DFT results

Calculations on neutral antisite Zn on the Au sublattice (ZnAu) in Ba<sub>4</sub>Rh<sub>2</sub>AuZn [#187] (supercell size: 32 atoms) with r²SCAN yield a density of states within about 0.4 eV of the Fermi level of 0.714 states/eV per atom.
Calculations on Si replacing Al (Si<sub>Al</sub>) in Zr<sub>2</sub>V<sub>3</sub>Al [#166] (1-in-4 replacement) with r²SCAN yield a density of states within about 0.4 eV of the Fermi level of 1.434 states/eV per atom.
With r²SCAN, we obtain for W replacing U (WU) in U<sub>2</sub>N<sub>3</sub> [#164] (1-in-12 replacement) a density of states within about 0.4 eV of the Fermi level of 0.648 states/eV per atom, a spin polarisation near the Fermi level of 82.88 %, a net spin moment of the cell of 18 μB and a largest spin moment on one atom of 1.931 μB.
Calculations on a neutral Zn vacancy (VZn) in BaNi<sub>3</sub>Zn<sub>2</sub> [#191] (supercell size: 36 atoms) with r²SCAN yield a density of states within about 0.4 eV of the Fermi level of 0.509 states/eV per atom.
Calculations on Cs<sub>2</sub>ZnF<sub>5</sub> [#123] with LDA yield a density of states within about 0.4 eV of the Fermi level of 0.557 states/eV per atom.
With r²SCAN+SOC, we obtain for La replacing Hf (LaHf) (site 1 of 2) in Hf<sub>4</sub>TaSe<sub>10</sub> [#2] (1-in-8 replacement) a density of states within about 0.4 eV of the Fermi level of 0.220 states/eV per atom.
With PBEsol, we obtain for a neutral N vacancy (Vac<sub>N</sub>) (next to 3 Hf, 1 N and 3 V) in HfNb<sub>2</sub>VN<sub>4</sub> [#156] (supercell size: 32 atoms) a density of states within about 0.4 eV of the Fermi level of 0.390 states/eV per atom.
With WC, we obtain for Ru replacing Fe (RuFe) (13-fold site) in ε-Fe<sub>5</sub>Al<sub>8</sub> (1-in-10 replacement) a density of states within about 0.4 eV of the Fermi level of 0.547 states/eV per atom, a spin polarisation near the Fermi level of -49.75 %, a net spin moment of the cell of 14.64 μB and a largest spin moment on one atom of 2.025 μB.
Calculations on N replacing S (NS) (site 2 of 3) in NbW<sub>3</sub>S<sub>3</sub>Se<sub>5</sub> [#6] (1-in-6 replacement) with r²SCAN+rVV10 yield a density of states within about 0.4 eV of the Fermi level of 0.290 states/eV per atom.
Calculations on Fe<sub>12</sub>PtPd<sub>3</sub> [#229] with r²SCAN yield a density of states within about 0.4 eV of the Fermi level of 0.876 states/eV per atom, a spin polarisation near the Fermi level of -73.14 % and a largest spin moment on one atom of 3.083 μB.
Calculations on Fe substituting for Ni in Pt7Ni [Fm-3m] (1 in 4) with r²SCAN yield a density of states within about 0.4 eV of the Fermi level of 1.141 states/eV per atom, a spin polarisation near the Fermi level of -24.88 %, a net spin moment of the cell of 13.56 μB and a largest spin moment on one atom of 3.600 μB.
Calculations on Ti replacing Cu (TiCu) in theta-Al<sub>2</sub>Cu [#140] (x_Ti = 25%) with r²SCAN yield a density of states within about 0.4 eV of the Fermi level of 0.406 states/eV per atom.
Calculations on AuCu<sub>4</sub> [#12] with r²SCAN+D3(BJ) yield a density of states within about 0.4 eV of the Fermi level of 0.271 states/eV per atom.
Calculations on Ni replacing Si (Ni<sub>Si</sub>) in V<sub>5</sub>MnSi<sub>2</sub> [#115] (1-in-8 replacement) with HSE06 yield a density of states within about 0.4 eV of the Fermi level of 0.553 states/eV per atom.
Calculations on Au replacing Cr (AuCr) in rock-salt CrN [#225] (1-in-16 replacement) with r²SCAN (remark: not the ground state) yield a density of states within about 0.4 eV of the Fermi level of 0.402 states/eV per atom, a spin polarisation near the Fermi level of 68.43 %, a net spin moment of the cell of 43.9 μB and a largest spin moment on one atom of 2.682 μB.
With PBEsol, we obtain for a neutral Ni vacancy (12-fold site) in TiNi12 [I4/mmm] (26-atom cell) a density of states within about 0.4 eV of the Fermi level of 1.592 states/eV per atom, a spin polarisation near the Fermi level of -40.57 %, a net spin moment of the cell of 8.736 μB and a largest spin moment on one atom of 0.574 μB.